| compound | symmetry | functional | remark | result | experiment |
|---|---|---|---|---|---|
| VIrGa | P-62m | DFT (PBEsol) | - | elastic constant C33 405.5 GPa; elastic constant C44 83.65 GPa; Poisson's ratio (Hill average) 0.312; longitudinal speed of sound in a polycrystal 5.415 km/s; transverse speed of sound in a polycrystal 2.829 km/s; elastic Debye temperature 393.1 K | - |
| Ta3Ni2 | I4/mmm | BEEF-vdW | - | elastic constant C33 265.0 GPa; elastic constant C44 95.98 GPa; Poisson's ratio (Hill average) 0.366 | - |
| TaGeSb | P4/nmm | hybrid DFT (HSE06) | - | elastic constant C33 321.7 GPa; elastic constant C44 85.95 GPa; Poisson's ratio (Hill average) 0.230; longitudinal speed of sound in a polycrystal 4.942 km/s; transverse speed of sound in a polycrystal 2.926 km/s; elastic Debye temperature 362.4 K | - |
| YRhCuSi2 | I-4m2 | DFT (PBEsol) | - | elastic constant C33 235.4 GPa; elastic constant C44 82.21 GPa; Drude plasma energy (mean over directions) 4.874 eV; Drude plasma energy (in the basal plane) 4.210 eV; Drude plasma energy (along c) 5.986 eV; resistivity times mean free path, ρλ (mean over directions) 10.81 10⁻¹⁶ Ω m² | - |
| Hf2NbC3 | P-3m1 | DFT (PBEsol) | - | elastic constant C33 516.8 GPa; elastic constant C44 222.7 GPa; Drude plasma energy (mean over directions) 4.741 eV; Drude plasma energy (in the basal plane) 4.699 eV; Drude plasma energy (along c) 4.824 eV; resistivity times mean free path, ρλ (mean over directions) 13.82 10⁻¹⁶ Ω m² | - |
| SrAl2Se4 | P4/nbm | DFT (PBEsol) | - | elastic constant C33 99.31 GPa; elastic constant C44 20.64 GPa; highest zone-centre vibration of the computed cell 436.1 cm⁻¹; Poisson's ratio (Hill average) 0.246; longitudinal speed of sound in a polycrystal 3.855 km/s; transverse speed of sound in a polycrystal 2.239 km/s | - |
| ZrPtIn | P6_3/mmc | DFT (PBEsol) | - | elastic constant C33 229.7 GPa; elastic constant C44 44.71 GPa; Drude plasma energy (mean over directions) 4.704 eV; Drude plasma energy (in the basal plane) 4.008 eV; Drude plasma energy (along c) 5.853 eV; resistivity times mean free path, ρλ (mean over directions) 14.26 10⁻¹⁶ Ω m² | - |
| Ti2LiSb3 | P-4m2 | DFT (PBEsol) | - | elastic constant C33 156.9 GPa; elastic constant C44 39.77 GPa; Drude plasma energy (mean over directions) 2.687 eV; Drude plasma energy (in the basal plane) 2.909 eV; Drude plasma energy (along c) 2.177 eV; resistivity times mean free path, ρλ (mean over directions) 20.33 10⁻¹⁶ Ω m² | - |
| TaNi6Zn | P-6m2 | DFT (PBEsol) | - | elastic constant C33 391.4 GPa; elastic constant C44 65.71 GPa; Poisson's ratio (Hill average) 0.333; longitudinal speed of sound in a polycrystal 5.532 km/s; transverse speed of sound in a polycrystal 2.767 km/s; elastic Debye temperature 410.4 K | - |
| CuGePS | R3m | HISS | - | elastic constant C33 184.1 GPa; elastic constant C44 46.27 GPa; Poisson's ratio (Hill average) 0.262; longitudinal speed of sound in a polycrystal 5.979 km/s; transverse speed of sound in a polycrystal 3.395 km/s; elastic Debye temperature 423.8 K | - |
| TiPd5P | P4/mmm | DFT (PBEsol) | - | elastic constant C33 294.5 GPa; elastic constant C44 70.50 GPa; Poisson's ratio (Hill average) 0.348; longitudinal speed of sound in a polycrystal 5.401 km/s; transverse speed of sound in a polycrystal 2.611 km/s; elastic Debye temperature 357.3 K | - |
| TaCo4Al5 | P4/mmm | DFT (PBEsol) | - | elastic constant C33 270.4 GPa; elastic constant C44 146.3 GPa; Poisson's ratio (Hill average) 0.246; longitudinal speed of sound in a polycrystal 6.719 km/s; transverse speed of sound in a polycrystal 3.901 km/s; elastic Debye temperature 559.2 K | - |
| HfNi3Zn4 | I4/mmm | DFT (PBEsol) | - | elastic constant C33 201.8 GPa; elastic constant C44 62.72 GPa; Poisson's ratio (Hill average) 0.345; longitudinal speed of sound in a polycrystal 4.617 km/s; transverse speed of sound in a polycrystal 2.244 km/s; elastic Debye temperature 317.2 K | - |
| PtPbPO6 | P312 | hybrid DFT (HSE06) | - | elastic constant C33 145.2 GPa; elastic constant C44 56.41 GPa; Poisson's ratio (Hill average) 0.292; longitudinal speed of sound in a polycrystal 5.277 km/s; transverse speed of sound in a polycrystal 2.862 km/s; elastic Debye temperature 419.9 K | - |
| Zr4Au3In | P4/mmm | DFT (PBEsol) | - | elastic constant C33 198.3 GPa; elastic constant C44 82.14 GPa; Poisson's ratio (Hill average) 0.351; longitudinal speed of sound in a polycrystal 4.081 km/s; transverse speed of sound in a polycrystal 1.954 km/s; elastic Debye temperature 243.4 K | - |
| Y4CuZn | P4/mmm | hybrid DFT (HSE06) | - | elastic constant C33 87.20 GPa; elastic constant C44 37.68 GPa; Poisson's ratio (Hill average) 0.226; longitudinal speed of sound in a polycrystal 4.440 km/s; transverse speed of sound in a polycrystal 2.641 km/s; elastic Debye temperature 292.4 K | - |
| BaCdPt2Al | I-4m2 | DFT (PBEsol) | doubtful: it relaxed to a cell whose proportions differ from the given one's by over 8% | elastic constant C33 139.7 GPa; elastic constant C44 26.63 GPa; Poisson's ratio (Hill average) 0.390; longitudinal speed of sound in a polycrystal 3.428 km/s; transverse speed of sound in a polycrystal 1.455 km/s; elastic Debye temperature 175.2 K | - |
| MgNb2Si2 | P4/mbm | DFT (PBEsol) | - | elastic constant C33 275.4 GPa; elastic constant C44 132.6 GPa; Poisson's ratio (Hill average) 0.251; longitudinal speed of sound in a polycrystal 7.036 km/s; transverse speed of sound in a polycrystal 4.058 km/s; elastic Debye temperature 534.7 K | - |
| WPtCd | P4/nmm | hybrid DFT (HSE06) | - | elastic constant C33 206.9 GPa; elastic constant C44 19.59 GPa; Poisson's ratio (Hill average) 0.358; longitudinal speed of sound in a polycrystal 3.713 km/s; transverse speed of sound in a polycrystal 1.744 km/s; elastic Debye temperature 228.0 K | - |
| lead metatantalate | P4/mmm | DFT (PBEsol) | - | elastic constant C33 401.9 GPa; elastic constant C44 57.76 GPa; Poisson's ratio (Hill average) 0.312; longitudinal speed of sound in a polycrystal 6.185 km/s; transverse speed of sound in a polycrystal 3.236 km/s; elastic Debye temperature 448.9 K | - |
| ScTi2Zn6 | P6/mmm | DFT (PBEsol) | - | elastic constant C33 135.8 GPa; elastic constant C44 61.73 GPa; Poisson's ratio (Hill average) 0.247; longitudinal speed of sound in a polycrystal 5.466 km/s; transverse speed of sound in a polycrystal 3.168 km/s; elastic Debye temperature 422.6 K | - |
| CaAl2TiO6 | R3 | DFT (PBEsol) | - | elastic constant C33 287.8 GPa; elastic constant C44 83.69 GPa; Poisson's ratio (Hill average) 0.282; longitudinal speed of sound in a polycrystal 8.819 km/s; transverse speed of sound in a polycrystal 4.861 km/s; elastic Debye temperature 753.0 K | - |
| Ga2CS | P-4m2 | DFT (PBEsol) | - | elastic constant C33 185.5 GPa; elastic constant C44 75.55 GPa; longitudinal speed of sound in a polycrystal 6.426 km/s; transverse speed of sound in a polycrystal 3.687 km/s; elastic Debye temperature 487.6 K | - |
| Ti4IrZn3 | P4/mmm | hybrid DFT (HSE06) | - | elastic constant C33 185.7 GPa; elastic constant C44 69.38 GPa; Poisson's ratio (Hill average) 0.342; longitudinal speed of sound in a polycrystal 5.285 km/s; transverse speed of sound in a polycrystal 2.591 km/s; elastic Debye temperature 350.4 K | - |
| K3LuBr6 | R3 | DFT (PBEsol) | - | elastic constant C33 14.63 GPa; elastic constant C44 6.63 GPa; Poisson's ratio (Hill average) 0.344; longitudinal speed of sound in a polycrystal 2.425 km/s; transverse speed of sound in a polycrystal 1.182 km/s; elastic Debye temperature 119.1 K | - |
| CuAu-ordered copper gallium selenide | - | DFT (r2SCAN) | - | elastic constant C33 97.91 GPa; elastic constant C44 43.72 GPa; Poisson's ratio (Hill average) 0.302; longitudinal speed of sound in a polycrystal 4.524 km/s; transverse speed of sound in a polycrystal 2.409 km/s; elastic Debye temperature 286.8 K | CuGaSe2 (chalcopyrite, I-42d): Debye temperature = 262 K (calorimetric, 0 K value, low-temperature specific heat) |
| CaPd2Ag4 | I4/mmm | DFT (PBEsol) | - | elastic constant C33 192.0 GPa; elastic constant C44 27.07 GPa; Poisson's ratio (Hill average) 0.362; longitudinal speed of sound in a polycrystal 4.103 km/s; transverse speed of sound in a polycrystal 1.906 km/s; elastic Debye temperature 244.1 K | - |
| Ta3Ir2In3 | P-62m | DFT (PBEsol) | - | elastic constant C33 356.0 GPa; elastic constant C44 95.89 GPa; Poisson's ratio (Hill average) 0.311; longitudinal speed of sound in a polycrystal 4.490 km/s; transverse speed of sound in a polycrystal 2.349 km/s; elastic Debye temperature 298.8 K | - |
| NbW3CN3 | P3m1 | DFT (PBEsol) | - | elastic constant C33 757.0 GPa; elastic constant C44 153.1 GPa; Poisson's ratio (Hill average) 0.283; longitudinal speed of sound in a polycrystal 6.748 km/s; transverse speed of sound in a polycrystal 3.714 km/s; elastic Debye temperature 566.6 K | - |
| ZnSnSSe | R-3m | DFT (PBEsol) | - | elastic constant C33 101.3 GPa; elastic constant C44 28.86 GPa; Poisson's ratio (Hill average) 0.360; longitudinal speed of sound in a polycrystal 4.121 km/s; transverse speed of sound in a polycrystal 1.927 km/s; elastic Debye temperature 234.8 K | - |
| Zr2RuAl3 | R-3m | DFT (PBEsol) | - | elastic constant C33 266.3 GPa; elastic constant C44 84.79 GPa; Drude plasma energy (mean over directions) 3.218 eV; Drude plasma energy (in the basal plane) 2.730 eV; Drude plasma energy (along c) 4.020 eV; resistivity times mean free path, ρλ (mean over directions) 13.67 10⁻¹⁶ Ω m² | - |
| TiVN | P4/nmm | DFT (PBEsol) | - | elastic constant C33 449.0 GPa; elastic constant C44 129.9 GPa; Poisson's ratio (Hill average) 0.264; longitudinal speed of sound in a polycrystal 8.588 km/s; transverse speed of sound in a polycrystal 4.865 km/s; elastic Debye temperature 729.2 K | - |